freestanding (001)-oriented Hf0.5Zr0.5O2 thin film 6 cation layers thick, cut from the ferroelectric orthorhombic Pca2_1 phase, polar axis c, Hf and Zr in alternate planes, at +1.5% biaxial strain, with 1 × (OH⁻ added on the positive face and H⁺ added on the negative face) per 27 Å² cell by PBEsol on r²SCAN+rVV10 geometries (remark: not checked against measurements) => surface energy (mean of both faces, relative to the equally strained crystal and free H2O at 0 K) 1.18 J/m2, energy relative to the bulk monoclinic (P21/c) phase without strain and free H2O at 0 K 412.6 meV per cation, energy of the equally strained crystal that it was cut from relative to the bulk monoclinic (P21/c) phase without strain 79.5 meV per cation
M-phase (P21/c) ZrO2 (-111) film with 5 layers of metal ions and vacuum on both sides, each face losing 1 O per 44 Å² and gaining 2 Cl for every O lost by PBEsol on r²SCAN+rVV10 geometries (remark: not checked against measurements) => surface energy (mean of both faces, relative to the crystal and free HCl and H2O at 0 K) 0.39 J/m2, energy relative to the bulk monoclinic (P21/c) phase and free HCl and H2O at 0 K 108.0 meV per cation, energy change from the bare film (per O replaced by 2 Cl, taking up HCl and giving off H2O, negative if favorable) -1.917 eV, magnitude of the difference between its faces' vacuum levels 0.00 eV
slab model of the tetragonal HfO2 (110) surface (P42/nmc, free-standing, 6 cation layers), 4 adsorbed H2O per face per 26 Å² surface unit cell, indices based on a 3.6 × 3.6 × 5.2 Å unit cell by LDA on r²SCAN+rVV10 geometries (remark: the same calculation in r2SCAN+rVV10 missed its lab check) => surface energy (mean of both faces, relative to the crystal and free H2O at 0 K) -1.93 J/m2